Simulation summary

## ordered TlTe0.5S1.5 in No. 62
r2SCAN+rVV10 results
crystallographic density Dx: 6.44 g/cm^3
energy relative to the most stable decomposition products: -34 meV atom⁻¹
cohesive energy (E_coh): 3.02 eV/atom

## Ca4MgGa8O17 in No. 1, non-spin-polarized
r2SCAN+U results
crystallographic density Dx: 4.92 g/cm^3

## Zr2CuSi in No. 31
r2SCAN results
crystallographic density Dx: 6.35 g/cm^3
cohesive energy (E_coh): 5.59 eV/atom
density of states at the Fermi energy: 0.806 per eV per atom

## Co2Sn in No. 63
r2SCAN results
crystallographic density Dx: 9.45 g/cm^3
energy relative to the most stable decomposition products: 283 meV atom⁻¹
cohesive energy (E_coh): 3.95 eV/atom
density of states at the Fermi energy: 0.69 per eV per atom

## Li4Fe3AlO8 in No. 115
r2SCAN+U results
crystallographic density Dx: 4.16 g/cm^3
energy relative to the most stable decomposition products: 17 meV atom⁻¹

## CaPt6Ga4 in No. 187
r2SCAN results
crystallographic density Dx: 13.70 g/cm^3
energy relative to the most stable decomposition products: -14 meV atom⁻¹
cohesive energy (E_coh): 5.13 eV/atom
density of states at the Fermi energy: 0.32 per eV per atom

## CaV3O6 in No. 5
r2SCAN+U results
crystallographic density Dx: 4.46 g/cm^3
energy relative to the most stable decomposition products: 38 meV atom⁻¹

## BeAl2SiN4 in No. 121
r2SCAN results
crystallographic density Dx: 3.25 g/cm^3
energy relative to the most stable decomposition products: 49 meV atom⁻¹
cohesive energy (E_coh): 5.82 eV/atom

## Cr6Ni16Si7 in No. 225
r2SCAN results
crystallographic density Dx: 7.16 g/cm^3
energy relative to the most stable decomposition products: -31 meV atom⁻¹
cohesive energy (E_coh): 4.84 eV/atom
density of states at the Fermi energy: 0.57 per eV per atom

## antiperovskite Mg3SbN
r2SCAN results
crystallographic density Dx: 4.23 g/cm^3
energy relative to the most stable decomposition products: -37 meV atom⁻¹
cohesive energy (E_coh): 3.25 eV/atom

## Cu6CrO8 in No. 225
r2SCAN+U+rVV10 results
crystallographic density Dx: 5.11 g/cm^3
energy relative to the most stable decomposition products: 138 meV atom⁻¹

## ScTiO3 in R-3
r2SCAN+U results
crystallographic density Dx: 4.17 g/cm^3
energy relative to the most stable decomposition products: 33 meV atom⁻¹

## Ba2CuO2Br in R-3m
r2SCAN+rVV10 results
crystallographic density Dx: 4.85 g/cm^3
energy relative to the most stable decomposition products: -6 meV atom⁻¹
cohesive energy (E_coh): 4.90 eV/atom

## Bi2GeTe4 in R-3m
r2SCAN+rVV10 results
crystallographic density Dx: 7.31 g/cm^3
energy relative to the most stable decomposition products: 22 meV atom⁻¹
cohesive energy (E_coh): 2.93 eV/atom
expt.: density 7.54 g/cm³ (hexagonal, experimental density)

## chalcopyrite zinc silicon arsenide in No. 122
r2SCAN+rVV10 results
crystallographic density Dx: 4.75 g/cm^3
energy relative to the most stable decomposition products: -111 meV atom⁻¹
cohesive energy (E_coh): 3.42 eV/atom
expt.: density 4.69 g/cm³ (298 K, pycnometry)

## ZrAl3-type MnPd3
r2SCAN results
crystallographic density Dx: 10.46 g/cm^3
energy relative to the most stable decomposition products: -4 meV atom⁻¹
cohesive energy (E_coh): 4.25 eV/atom
density of states at the Fermi energy: 0.77 per eV per atom

## ordered Sc0.25Al0.75N in No. 38
r2SCAN results
crystallographic density Dx: 3.31 g/cm^3
energy relative to the most stable decomposition products: 201 meV atom⁻¹
cohesive energy (E_coh): 5.81 eV/atom

## TlAgO2 in R-3m
r2SCAN results
crystallographic density Dx: 8.78 g/cm^3
energy relative to the most stable decomposition products: -8 meV atom⁻¹
cohesive energy (E_coh): 3.21 eV/atom

## gadolinium pyrogermanate in No. 1
r2SCAN results
crystallographic density Dx: 6.63 g/cm^3
energy relative to the most stable decomposition products: 8 meV atom⁻¹
cohesive energy (E_coh): 6.02 eV/atom
expt.: Gd2Ge2O7 (phase not stated): density 6.7 g/cm³

## Zr2VN3 in No. 71
r2SCAN results
crystallographic density Dx: 6.73 g/cm^3
energy relative to the most stable decomposition products: 59 meV atom⁻¹
cohesive energy (E_coh): 6.76 eV/atom
density of states at the Fermi energy: 0.19 per eV per atom

## SrAg2S2 in No. 164
r2SCAN results
crystallographic density Dx: 5.47 g/cm^3
energy relative to the most stable decomposition products: 2 meV atom⁻¹
cohesive energy (E_coh): 3.75 eV/atom

## Sm2Ru3Ge5 in No. 72
r2SCAN+rVV10 results
crystallographic density Dx: 9.08 g/cm^3
energy relative to the most stable decomposition products: -36 meV atom⁻¹
density of states at the Fermi energy: 0.15 per eV per atom

## SbB3O6 in No. 5
r2SCAN results
crystallographic density Dx: 3.76 g/cm^3
energy relative to the most stable decomposition products: -26 meV atom⁻¹
cohesive energy (E_coh): 6.10 eV/atom

## NbVNi in No. 38
r2SCAN results
crystallographic density Dx: 8.10 g/cm^3
energy relative to the most stable decomposition products: 13 meV atom⁻¹
cohesive energy (E_coh): 5.43 eV/atom
density of states at the Fermi energy: 0.89 per eV per atom

## sodium thioarsenate in No. 114
r2SCAN+rVV10 results
crystallographic density Dx: 2.63 g/cm^3
cohesive energy (E_coh): 3.28 eV/atom

## Ba6ZrO8 in No. 225
r2SCAN results
crystallographic density Dx: 5.54 g/cm^3
energy relative to the most stable decomposition products: 57 meV atom⁻¹
cohesive energy (E_coh): 5.70 eV/atom

## Ni2Ta8O15 in C2/c
r2SCAN results
crystallographic density Dx: 10.75 g/cm^3
energy relative to the most stable decomposition products: 288 meV atom⁻¹
cohesive energy (E_coh): 6.98 eV/atom

## Fe4CoAl5 in P4/mmm
r2SCAN results
crystallographic density Dx: 5.55 g/cm^3
energy relative to the most stable decomposition products: 17 meV atom⁻¹
cohesive energy (E_coh): 4.42 eV/atom
density of states at the Fermi energy: 0.26 per eV per atom

## sodium metathioborate in No. 167
r2SCAN+rVV10 results
crystallographic density Dx: 2.04 g/cm^3
cohesive energy (E_coh): 4.30 eV/atom

## (SeOF3)(PF6) in No. 62
r2SCAN+rVV10 results
crystallographic density Dx: 3.29 g/cm^3
energy relative to the most stable decomposition products: 134 meV atom⁻¹
cohesive energy (E_coh): 3.48 eV/atom

## Th3B2N3 in Cmmm
r2SCAN+rVV10 results
crystallographic density Dx: 10.96 g/cm^3
energy relative to the most stable decomposition products: 22 meV atom⁻¹
cohesive energy (E_coh): 7.23 eV/atom
density of states at the Fermi energy: 0.32 per eV per atom

## Lu2Sn2O7 in Fd-3m
r2SCAN results
crystallographic density Dx: 8.50 g/cm^3
energy relative to the most stable decomposition products: -18 meV atom⁻¹
cohesive energy (E_coh): 5.98 eV/atom